Compound	Symmetry	Functional	Electron DOS mass mde [m_e]	Nc at room temperature [cm^-3]	ΔE to next CB [eV]	Hole effective mass [m_e]	Effective hole mass for density of states calculations [m_e]	Effective density of states at the valence band edge at room temperature [cm^-3]
Ba₂Se₃	#109	r2SCAN+rVV10	3.4	1.6e+20	0.00	1.2	3.7	1.8e+20